orthorhombic RbNdMnTe<sub>3</sub> (space group No. 63) / r2SCAN+rVV10 shifted to the HSE06 gap (remark: 4f levels left out) / calculated onset above band gap: 0.25 eV / onset of direct absorption at 10 per μm: 2.54 eV / direct absorption at 589 nm: 0.00 per μm / efficiency of an ideal solar cell 0.5 μm thick by direct absorption: 14.0 %
Sb3Te2S8 (space group C2/m) / r2SCAN+rVV10 / nearest neighbours (Te–S): 2.33 Å / nearest neighbours (Sb–S): 2.58 Å
monoclinic Pr<sub>2</sub>AlGe<sub>6</sub> (space group No. 12) / DFT-r2SCAN (remark: metallic, and in good metals electrons carry most of the heat) / bulk over shear modulus: 1.72 / longitudinal sound speed: 4.66 km/s / transverse sound speed: 2.67 km/s / mean sound speed: 2.96 km/s / Debye temperature: 317 K / minimum lattice thermal conductivity: 0.72 W/(m K)
tetragonal LiTlF<sub>4</sub> (space group No. 88) / DFT-r2SCAN / bulk over shear modulus: 3.53 / longitudinal sound speed: 4.21 km/s / transverse sound speed: 1.91 km/s / mean sound speed: 2.15 km/s / Debye temperature: 282 K / minimum lattice thermal conductivity: 0.86 W/(m K)
monoclinic RbSrNbSe<sub>4</sub> (space group No. 11) / r2SCAN+rVV10 shifted to the HSE06 gap / refractive index at long wavelengths: 2.35 / electronic permittivity: 5.53 / refractive index at 589 nm: 2.59 / birefringence at long wavelengths: 0.084 / birefringence at 589 nm: 0.141 / onset of direct absorption at 1 per μm: 2.72 eV
V4O9 (space group Cmmm) / r2SCAN+U / magnetisation: 0.14 T
monoclinic LaTaO<sub>4</sub> (space group No. 14) / DFT-r2SCAN / calculated band gap: 3.28 eV
dhcp Gd / DFT-r2SCAN / colour CIELAB (L*): 76 / colour CIELAB (a*): -1 / colour CIELAB (b*): 1 / colour CIELAB (C*): 2